polar o-phase (Pca21) Hf₀.₅Zr₀.₅O₂ (001) layer between two grounded Si-terminated CoSi₂ (001) contacts, 8 cation planes thick, ordered alloy, fluorite-type CoSi2 strained to fit the film, abrupt single-domain model, polarization counted from cubic fluorite, at the interface that the polarization points toward by r²SCAN+rVV10 (remark: not checked against measurements; the electrode is strained by up to 5.1%) → N_contacts/A for Zr(film)–Si(electrode) 15.1 per nm², length of the shortest contact between zirconium in the film and silicon in the electrode 2.83 Å, average Zr(film)–Si(electrode) contact distance 2.93 Å